[r²SCAN+rVV10 on r²SCAN geometries] silicon nitride (Si₃N₄) in #176, decohesion at a (10-10) layer of interstitial hydrogen atoms, β-Si3N4-type structure, 4.53 H per nm² or 1 per primitive cell of the plane, neutral cell, cut between atomic planes 1.24 Å apart, with Si outermost on both sides (remark: not checked against measurements; may be of another magnetic state; the guest affects this cut only indirectly): rigid ΔW_sep per H atom (doped minus pure crystal) = 0.00 eV, ideal cleavage strength (rigid separation, estimated at the opening where the r2SCAN stress peaks) = 57.4 GPa, estimated change in peak cohesive stress (σ_max − σ_max,pure)/σ_max,pure at the r2SCAN peak-traction opening = -0.1 %